compound, case, functional, remark, zero-point correction to the activation energy of diffusion [eV]
additional Br atom in a-Ti₃₅Si₂₂N₄₃, averaged over the simulated samples, DFT-r2SCAN, "not checked against measurements; a site's energy may be too low, if the glass itself settled; a saddle's energy may be too low, if the glass itself settled; a most stable site has a host atom moved to another place, and a lower one may have been missed; leaves out a cell with no converged saddle; a learned potential made the glass", 0.00